We ran RPA, on RPBE's structures on Sr3Ag2Ge3(0 0 1) (Cmcm, no. 63) and found that its adsorption energy of CO in the RPA is -1.32 eV. When rock-salt ZrN(1 0 0) (sites: 2) is calculated with RPA, on RPBE's structures, the adsorption energy of CO in the RPA is -0.58 eV. When La3Rh4P4(0 0 1) (Immm, no. 71) is calculated with RPA, on RPBE's structures, the adsorption energy of CO in the RPA is -1.29 eV. When ordered Mg0.75Zn0.25Te(1 0 0) (P-43m, no. 215) (sites: 1) is calculated with the study of adsorption in the RPA (on RPBE's orbitals and r2SCAN+rVV10's structures), the adsorption energy of CO in the RPA is -0.15 eV. We ran the study of adsorption in the RPA (on RPBE's orbitals and r2SCAN+rVV10's structures) on the (110) surface of Cu3TaTe4 (P-43m) (sites: 1) and found that its adsorption energy of CO in the RPA is -1.06 eV. We ran RPA, on RPBE's structures on Pd4Au3Ga(0 0 1) (I4/mmm, no. 139) and found that its adsorption energy of CO in the RPA is -1.29 eV. We ran RPA, on RPBE's structures on Ca2Rh4PtB4(0 1 0) (Fmmm, no. 69) and found that its adsorption energy of CO in the RPA is -1.94 eV. When the (101) surface of ZrPd6Zn (P4/mmm) (sites: 2) is calculated with RPA, on RPBE's structures, the adsorption energy of CO in the RPA is -1.45 eV. When TaCoNi2(1 0 0) (Amm2, no. 38) is calculated with RPA, on RPBE's structures, the adsorption energy of CO in the RPA is -1.62 eV. When BaAg2Zn3(1 1 0) (Cmcm, no. 63) is calculated with RPA, on RPBE's structures (remark: relaxed again to a volume 9% larger than its try's), the adsorption energy of CO in the RPA is -0.13 eV. When the (112) surface of YRu2Si2 (I4/mmm) (sites: 2) is calculated with RPA, on RPBE's structures, the adsorption energy of CO in the RPA is -2.39 eV. We ran RPA, on RPBE's structures on Ba2Ag3In(0 0 1) (Cm, no. 8) (remark: relaxed again to a volume 10% larger than its try's) and found that its adsorption energy of CO in the RPA is -0.20 eV. When ordered W0.4Mo0.6(0 0 1) (I4/mmm, no. 139) is calculated with RPA, on RPBE's structures, the adsorption energy of CO in the RPA is -2.82 eV. When Zr2CuGe2(0 0 1) (C2/m, no. 12) (sites: 2) is calculated with RPA, on RPBE's structures, the adsorption energy of CO in the RPA is -0.87 eV. We ran RPA, on RPBE's structures on TaV2C(0 1 0) (Cmcm, no. 63) and found that its adsorption energy of CO in the RPA is -2.89 eV. We ran RPA, on RPBE's structures on ZrNbC2(10-14) (R-3m, no. 166) and found that its adsorption energy of CO in the RPA is -0.09 eV. When the (100) surface of Ru2Be2Ga (P4/mbm) is calculated with RPA, on RPBE's structures, the adsorption energy of CO in the RPA is -1.82 eV. We ran RPA, on RPBE's structures on hexagonal Laves phase MgIr2(0001) and found that its adsorption energy of CO in the RPA is -2.05 eV. When the (0001) surface of Zr2Be2In (P-3m1) (sites: 2) is calculated with RPA, on RPBE's structures, the adsorption energy of CO in the RPA is -3.51 eV. When MAX-phase Nb2GaC(0001) (sites: 2) is calculated with RPA, on RPBE's structures, the adsorption energy of CO in the RPA is -2.20 eV. When ScIr2In(1 1 1) (P4/mmm, no. 123) is calculated with RPA, on RPBE's structures, the adsorption energy of CO in the RPA is -1.75 eV. We ran RPA, on RPBE's structures on CaRh3B2(10-10) (P6/mmm, no. 191) (sites: 1) and found that its adsorption energy of CO in the RPA is -1.82 eV. When HfMoZn4(1 1 1) (F-43m, no. 216) is calculated with RPA, on RPBE's structures, the adsorption energy of CO in the RPA is -2.61 eV. When the (100) surface of YB6 (Pm-3m) (sites: 2) is calculated with RPA, on RPBE's structures, the adsorption energy of CO in the RPA is -2.15 eV.